compound, symmetry, functional, remark, result
PbCd2SnSe4, Pmmm, LAK, -, density of states N(E) averaged over approximately E_F ± 0.2 eV 0.131 states/eV per atom
orthorhombic Co5Cr, "Cmmm, orthorhombic", DFT-PBEsol, doubtful, ΔH_f 0.04 eV atom⁻¹